Within PET-MAD-S 1.6 (machine-learned potential), AuAgK4P2 (C2/m) (C2/m ordering, 33% unlike pairs) is found to have an energy relative to the C2/m order with 100% unlike pairs of 3.052 meV/atom.